Computed values

According to EAM (force field), Ni3Al4 (space group C2/m) (-2.4% uniaxial strain along [100]) has a strain energy Es of 3.053 meV atom⁻¹ and a σ (uniaxial, tension positive) of -2.737 GPa.

At the SevenNet-0 (machine-learned potential) level, rhombohedral In2Al2P3As (space group R3m) (-1.2% (0001) biaxial strain) shows a strain energy Es of 2.680 meV atom⁻¹ and a mean biaxial stress (tension positive) of -1.495 GPa.

At the Stillinger-Weber (force field) level, trigonal CdZn5S5Se (space group P3m1) (+0.8% (10-10) biaxial strain) shows a strain energy Es of 1.125 meV atom⁻¹ and a mean biaxial stress (tension positive) of 1.040 GPa.

According to DFT-PBEsol, tetragonal ZrGeO4 (space group I-4m2) (+1.5% (110) biaxial strain) has a strain energy Es of 3.726 meV atom⁻¹ and a mean biaxial stress (tension positive) of 3.315 GPa.

According to PET-OMat-S (machine-learned potential), rhombohedral ordered Sc0.5Al0.5N (space group R-3m) (-1% (11-20) biaxial strain) has a strain energy Es of 3.181 meV atom⁻¹ and a mean biaxial stress (tension positive) of -5.101 GPa.

At the rigid-ion Morse (force field) level, orthorhombic ordered Ge0.5Si0.5O2 (space group Cmmm) (uniaxial strain ∥ [100]: -1%) shows a strain energy Es of 0.984 meV atom⁻¹ and a σ (uniaxial, tension positive) of -3.610 GPa.

At the DFT (LDA) level, orthorhombic Pb8S2Se3Te3 (space group Pmm2) (+2% [001] uniaxial strain, lateral dimensions fixed) shows a strain energy Es of 2.654 meV atom⁻¹ and a σ (uniaxial, tension positive) of 1.390 GPa.

At the DFT-PBE level, orthorhombic Na3LiZn2S4 (space group Imm2) (uniaxial strain ∥ [100]: +2.4%) shows a strain energy Es of 2.673 meV atom⁻¹ and a σ (uniaxial, tension positive) of 1.731 GPa.

According to MACE-MPA-0 (machine-learned potential), orthorhombic AuAg8In2Sb (space group Amm2) (+0.8% (001) biaxial strain) has a strain energy Es of 0.628 meV atom⁻¹ and a mean biaxial stress (tension positive) of 0.645 GPa.

According to MACE-MPA-0 (machine-learned potential), cubic La3GdPt4Bi4 (space group P-43m) (uniaxial strain ∥ [001]: -0.75%) has a strain energy Es of 0.486 meV atom⁻¹ and a σ (uniaxial, tension positive) of -0.758 GPa.

At the DFT (LDA) level, CdHgTe2 (space group P3m1) (+1% biaxial strain in the (0001) plane) shows a strain energy Es of 1.698 meV atom⁻¹ and a mean biaxial stress (tension positive) of 0.785 GPa.

At the r2SCAN+D3(BJ) level, cubic Te (space group Pm-3m) (+3% shear, axes [110] and [001]) shows a strain energy Es of 0.496 meV atom⁻¹ and a shear component of the stress tensor of 0.141 GPa.

At the PET-MAD-S 1.6+D3(BJ) (machine-learned potential) level, trigonal Hg4Zn4S3Te5 (space group P3m1) (uniaxial strain ∥ [1-100]: +1.2%) shows a strain energy Es of 0.594 meV atom⁻¹ and a σ (uniaxial, tension positive) of 0.548 GPa.

According to DFT (LDA), wurtzite GaN (space group P63mc) (+4.5% biaxial strain in the (0001) plane) has a strain energy Es of 57.23 meV atom⁻¹ and a mean biaxial stress (tension positive) of 16.80 GPa.

According to DFT-PBEsol, W2MoO9 (space group P-3m1) (+2.4% biaxial strain in the (11-20) plane) has a strain energy Es of 17.81 meV atom⁻¹ and a mean biaxial stress (tension positive) of 8.731 GPa.

At the PBE+D3(BJ) level, rhombohedral ordered Ge2.5Si0.5N4 (space group R-3m) (+3% biaxial strain in (0001), no Poisson relaxation) (remark: doubtful: it includes the strain energy of another functional's geometry) shows a strain energy Es of 20.95 meV atom⁻¹.